Calculated properties

| Compound | Space group | Method | Theoretical band gap [eV] |
|---|---|---|---|
| Ga6CoCa | P4/mmm | r2SCAN | 0.00 |
| Ga3PAsSb | P3m1 | B3LYP | 0.62 |